## PdCr2RuP4 [P-3m1], +2.4% biaxial strain in the (0001) plane
DFT-PBEsol results
mean density of states in a window of roughly ±0.2 eV centred on EF: 0.565 states/eV per atom

## hexagonal ordered W2Ga0.5Al0.5C [P-6m2]
DFT-PBEsol results
mean density of states in a window of roughly ±0.2 eV centred on EF: 0.555 states/eV per atom

## hexagonal MoVS4 [P-6m2]
WC results
mean density of states in a window of roughly ±0.2 eV centred on EF: 0.307 states/eV per atom
electron spin polarization in an energy window around EF: -35.90 %
highest spin magnetic moment among all atomic sites: 0.739 μ_B

## AgGaSeTe, 2D sheet
DFT-PBEsol results
mean density of states in a window of roughly ±0.2 eV centred on EF: 0.640 states/eV per atom

## orthorhombic VMnB2 [Amm2]
DFT-PBE results
mean density of states in a window of roughly ±0.2 eV centred on EF: 0.604 states/eV per atom
mean Fermi velocity ⟨vF⟩: 2.849 10⁵ m/s
electron spin polarization in an energy window around EF: 35.13 %
highest spin magnetic moment among all atomic sites: 1.690 μ_B

## trigonal MnFeTe2 [P-3m1], +0.5% uniaxial strain parallel to [0001]
DFT-PBE results
remark: doubtful
mean density of states in a window of roughly ±0.2 eV centred on EF: 0.468 states/eV per atom
electron spin polarization in an energy window around EF: 38.36 %

## monoclinic TaTiGeSi3 [C2]
DFT-r2SCAN results
mean density of states in a window of roughly ±0.2 eV centred on EF: 0.257 states/eV per atom

## trigonal SrNbBiS6 [P312]
DFT (LDA) results
mean density of states in a window of roughly ±0.2 eV centred on EF: 0.438 states/eV per atom

## hexagonal ordered MnS0.5Se0.5 [P-6m2], pressure: 5 GPa
DFT-PBEsol results
remark: doubtful
mean density of states in a window of roughly ±0.2 eV centred on EF: 0.272 states/eV per atom

## trigonal HfMoCAs [P3m1]
DFT (LDA) results
mean density of states in a window of roughly ±0.2 eV centred on EF: 0.457 states/eV per atom
mean Fermi velocity ⟨vF⟩: 3.395 10⁵ m/s

## orthorhombic ordered Sr0.5Ca0.5RuO3 [Amm2], -1% uniaxial strain parallel to [010]
DFT-PBEsol results
mean density of states in a window of roughly ±0.2 eV centred on EF: 0.671 states/eV per atom
E_strain: 1.426 meV/atom
uniaxial normal stress (compression negative): -3.478 GPa

## tetragonal Ru3PtTiSi5 [P4mm]
DFT-r2SCAN results
remark: doubtful
mean density of states in a window of roughly ±0.2 eV centred on EF: 0.238 states/eV per atom

## RbBi2 [Fd-3m]
PBE+D3 results
remark: doubtful
mean density of states in a window of roughly ±0.2 eV centred on EF: 0.670 states/eV per atom

## ZrHfCN [R3m]
rev-vdW-DF2 results
mean density of states in a window of roughly ±0.2 eV centred on EF: 0.241 states/eV per atom
mean Fermi velocity ⟨vF⟩: 8.407 10⁵ m/s

## β-brass (CuZn), (110)-plane biaxial strain: -1.2%
DFT-PBEsol results
mean density of states in a window of roughly ±0.2 eV centred on EF: 0.241 states/eV per atom
mean Fermi velocity ⟨vF⟩: 12.98 10⁵ m/s
E_strain: 2.654 meV/atom
average in-plane normal stress (+ tensile, − compressive): -3.106 GPa

## ThCr2Si2-type BaCo2As2
DFT-PBE results
mean density of states in a window of roughly ±0.2 eV centred on EF: 0.764 states/eV per atom
electron spin polarization in an energy window around EF: 30.72 %
highest spin magnetic moment among all atomic sites: 0.487 μ_B

## hexagonal CaPt5 [P6/mmm]
DFT-PBEsol results
mean density of states in a window of roughly ±0.2 eV centred on EF: 0.580 states/eV per atom

## α-Ta
DFT-PBE results
mean density of states in a window of roughly ±0.2 eV centred on EF: 1.341 states/eV per atom
mean Fermi velocity ⟨vF⟩: 5.926 10⁵ m/s

## orthorhombic CoAgGa2 [Amm2]
DFT-PBEsol results
mean density of states in a window of roughly ±0.2 eV centred on EF: 0.481 states/eV per atom
mean Fermi velocity ⟨vF⟩: 5.461 10⁵ m/s

## KNa3Ga6 [I4mm], at 4.5 GPa
DFT (LDA) results
mean density of states in a window of roughly ±0.2 eV centred on EF: 0.068 states/eV per atom

## hexagonal Zn3Ag3AsP2 [P-6]
DFT-PBE results
mean density of states in a window of roughly ±0.2 eV centred on EF: 0.282 states/eV per atom

## rhombohedral NiCu3 [R-3m], (0001)-plane biaxial strain: -2%
DFT-PBEsol results
mean density of states in a window of roughly ±0.2 eV centred on EF: 0.491 states/eV per atom
mean Fermi velocity ⟨vF⟩: 5.644 10⁵ m/s
E_strain: 10.86 meV/atom
average in-plane normal stress (+ tensile, − compressive): -8.165 GPa

## AlB2-type VB2 [P6/mmm]
DFT-PBEsol results
mean density of states in a window of roughly ±0.2 eV centred on EF: 0.394 states/eV per atom
mean Fermi velocity ⟨vF⟩: 5.038 10⁵ m/s

## cubic PbCrO3 [Pm-3m]
DFT-r2SCAN results
remark: not the ground state
mean density of states in a window of roughly ±0.2 eV centred on EF: 0.518 states/eV per atom
electron spin polarization in an energy window around EF: 99.91 %
highest spin magnetic moment among all atomic sites: 2.195 μ_B
measured: ordered moment = 2.1 μB (cubic perovskite, for Cr)

## Fe2Pt3Ni3 [P4mm], -1.5% biaxial strain in the (001) plane
DFT-PBEsol results
mean density of states in a window of roughly ±0.2 eV centred on EF: 0.902 states/eV per atom
electron spin polarization in an energy window around EF: -57.19 %
highest spin magnetic moment among all atomic sites: 3.005 μ_B
E_strain: 5.680 meV/atom
average in-plane normal stress (+ tensile, − compressive): -4.915 GPa

## ZnFePBr, 2D sheet
DFT-PBE results
remark: not the ground state
mean density of states in a window of roughly ±0.2 eV centred on EF: 0.483 states/eV per atom
electron spin polarization in an energy window around EF: -51.04 %
highest spin magnetic moment among all atomic sites: 2.472 μ_B

## tetragonal WMo5 [P4/mmm], -0.8% uniaxial strain parallel to [001]
DFT-PBE results
mean density of states in a window of roughly ±0.2 eV centred on EF: 0.552 states/eV per atom

## orthorhombic Fe2Ru3Ni3 [Pmmm], +1.2% uniaxial strain parallel to [010]
DFT-r2SCAN results
mean density of states in a window of roughly ±0.2 eV centred on EF: 0.793 states/eV per atom
electron spin polarization in an energy window around EF: -3.39 %
highest spin magnetic moment among all atomic sites: 2.895 μ_B

## tetragonal Th2BiPTe2 [P-4m2]
PBEsol+SOC results
mean density of states in a window of roughly ±0.2 eV centred on EF: 0.419 states/eV per atom

## zinc-blende GaBi [F-43m]
r²SCAN+rVV10 results
mean density of states in a window of roughly ±0.2 eV centred on EF: 0.067 states/eV per atom

## monoclinic PtNiGeSi [Pm], pressure: 7.5 GPa
rVV10 results
mean density of states in a window of roughly ±0.2 eV centred on EF: 0.252 states/eV per atom

## orthorhombic TaVSiGe [Pmm2]
revPBE results
mean density of states in a window of roughly ±0.2 eV centred on EF: 0.491 states/eV per atom